First-principles data

* FeCoNi(100) surface (I4mm, no. 107), t_film = 3.7 Å: WC total magnetic moment per atom 1.82 μB per atom
* Ir, neutral C interstitial, periodic cell with 27 atoms: r²SCAN near-Fermi-level density of states (DOS, window half-width ≈ 0.4 eV) 0.872 states/eV per atom
* CoCuSi4 (R-3m), (11-20) surface, 7.8 Å film: GGA-PBE calculated VBM–CBM gap 0.00 eV
* ordered Si0.5Ge0.25Sn0.25(11-20) surface (P3m1, no. 156), slab thickness 4.1 Å, H-passivated: HSE calculated VBM–CBM gap 3.46 eV
* LaRu3B2 (P6/mmm, no. 191), B-site C, on 1 of 12 sublattice sites: PET-OMAD-S (machine-learned potential) energy of substitution 0.88 eV
* Mn3Sn(0001) surface (P63/mmc, no. 194), t_film = 8.5 Å: PET-OMat-S (machine-learned potential) surface energy σ 1.38 J/m^2
* MgAgAs-type HfNiSn, Sn-site Sb, on 1 of 8 sublattice sites: r²SCAN (remark: doubtful: it includes the strain energy of another functional's geometry) energy of substitution -0.05 eV
* ordered Si0.5Sn0.5 (F-43m, no. 216), neutral Si-on-Sn antisite, 32-atom supercell, Sn-rich conditions: PET-OMat-S (machine-learned potential) energy of formation -0.29 eV